HSE06 ΔSCF on r²SCAN+rVV10 geometries predicts that a surface Hf atom (bonded to 6 O, and to F of the adsorbate; 2.7 Å below the adsorbate-free surface's top heavy atom; one of 2 alike) beside reacted hexafluorobutadiene (split into F (on Hf) and C4F5 (on O)) on hydroxylated m-HfO₂(1̄11) with 2.3 terminal OH, 2.3 bridging OH and 2.3 H₂O per nm² (surface concentration Γ = 0.76 nm⁻²) (remark: its lab check passed, but had no case like this; its calibration, in a metal, may not carry over; other products may be lower; less sure for a transition metal in a compound) has a core-level Hf 4f7/2 binding energy (from the vacuum level of the adsorbate-free surface, calibrated to one measured line) of 20.95 eV.